Ti2TaSn(110) slab (Fm-3m, cubic) / RPBE / RPBE ΔE_ads(*O): -2.764 eV
PdTe4(010) slab (Pmna, orthorhombic) / RPBE / RPBE ΔE_ads(*O): 1.876 eV / E_ads of OOH (RPBE): 4.35 eV / relative adsorption energy Ead(O) − Ead(OOH) at the RPBE level: -2.47 eV
Ni6CuZn3(010) slab (P2_1/m, monoclinic) / RPBE / RPBE ΔE_ads(*O): 0.119 eV / E_ads of OOH (RPBE): 3.51 eV / relative adsorption energy Ead(O) − Ead(OOH) at the RPBE level: -3.39 eV
CaPt5As (R-3, rhombohedral) / RPBE (remark: +0.35 eV on another face) / RPBE ΔE_ads(*O): 0.91 eV
Ti2N2F(001) slab (I4/mmm, tetragonal) / RPBE / RPBE ΔE_ads(*O): 0.785 eV
Ta6AlSb (Pm-3), (111) surface, slab: large / RPBE / RPBE ΔE_ads(*O): -2.597 eV
C15 ZrMo2 (Fd-3m), (111) surface / RPBE / RPBE ΔE_ads(*O): -2.14 eV / RPBE ΔE_ads(*C): 1.20 eV / RPBE adsorption energy of C relative to that of O: 3.34 eV
Sr6Ga7O16(100) slab (I-43d, cubic) / RPBE / RPBE ΔE_ads(*O): 0.55 eV
NbPdB (Pnma), (101) surface, slab: large / RPBE / RPBE ΔE_ads(*O): -1.59 eV
Y3Ge2 (P4/mbm), (001) surface, slab: large / RPBE / RPBE ΔE_ads(*O): -3.13 eV
Nb3C2 (Fddd, orthorhombic) / RPBE (remark: −2.21 eV on another face) / RPBE ΔE_ads(*O): -2.425 eV
ZrNb3C4(01-18) slab (R-3m, rhombohedral) / RPBE / RPBE ΔE_ads(*O): 0.019 eV
ZrMoP(11-21) slab (P-62m, hexagonal) / RPBE / RPBE ΔE_ads(*O): -2.01 eV / RPBE ΔE_ads(*S): -2.88 eV / RPBE adsorption energy of O relative to that of S: 0.87 eV
Zr4Os2N(111) slab (Fd-3m, cubic), slab: large / RPBE / RPBE ΔE_ads(*O): -3.027 eV
Y2ThCo(010) slab (Pnma, orthorhombic) / RPBE / RPBE ΔE_ads(*O): -3.26 eV / RPBE ΔE_ads(*C): 1.41 eV / RPBE adsorption energy of C relative to that of O: 4.671 eV
LaNi2SnSb (P4/nmm, tetragonal) / RPBE (remark: −1.45 eV on another face) / RPBE ΔE_ads(*O): -0.686 eV
MnFe4SiB2(001) slab (I4/mcm, tetragonal) / RPBE / RPBE ΔE_ads(*O): -0.086 eV
cubic Laves phase TiCr2(311) slab / RPBE / RPBE ΔE_ads(*O): -3.00 eV / RPBE ΔE_ads(*C): -0.12 eV / RPBE adsorption energy of C relative to that of O: 2.88 eV
Ti2ZnN (P63/mmc), (0001) surface / RPBE / RPBE ΔE_ads(*O): -2.81 eV
Pd3Ag5 (Cmmm), (221) surface / RPBE / RPBE ΔE_ads(*O): 1.83 eV
Ta4Fe3(0001) slab (P6/mmm, hexagonal) / RPBE / RPBE ΔE_ads(*O): -1.96 eV / RPBE ΔE_ads(*C): 0.60 eV / RPBE adsorption energy of C relative to that of O: 2.56 eV
YRhSn (P-62m), (10-10) surface / RPBE / RPBE ΔE_ads(*O): -1.62 eV
ThAsSe (P4/nmm), (001) surface / RPBE / RPBE ΔE_ads(*O): -0.086 eV / E_ads of OOH (RPBE): 2.54 eV / relative adsorption energy Ead(O) − Ead(OOH) at the RPBE level: -2.63 eV
β-Mn-type Mo3Al2C(110) slab / RPBE / RPBE ΔE_ads(*O): -1.312 eV
Fe8Al(2-1-13) slab (R-3, rhombohedral), slab: large / RPBE / RPBE ΔE_ads(*O): -0.727 eV
LaNi5P3(113) slab (Cmcm, orthorhombic), slab: large / RPBE / RPBE ΔE_ads(*O): -0.64 eV
platinous sulfide (PtS) (P4_2/m, tetragonal), (121) slab / RPBE / RPBE ΔE_ads(*O): 1.57 eV / E_ads of CO (RPBE): -1.50 eV / relative adsorption energy Ead(O) − Ead(CO) at the RPBE level: 3.07 eV
Ni7Pt(111) slab (Fm-3m, cubic) / RPBE / RPBE ΔE_ads(*O): 0.027 eV
CaPtCu4(0001) slab (P-6m2, hexagonal), slab: large / RPBE / RPBE ΔE_ads(*O): 0.105 eV
dicobalt silicide (Co2Si) (Amm2, orthorhombic), (102) slab, slab: large / RPBE / RPBE ΔE_ads(*O): -0.028 eV
NiRhAs(111) slab (P4/nmm, tetragonal) / RPBE / RPBE ΔE_ads(*O): 0.82 eV / E_ads of CO (RPBE): -1.52 eV / relative adsorption energy Ead(O) − Ead(CO) at the RPBE level: 2.34 eV
Zr2Co12Si7 (P-6), (10-10) surface / RPBE / RPBE ΔE_ads(*O): -1.561 eV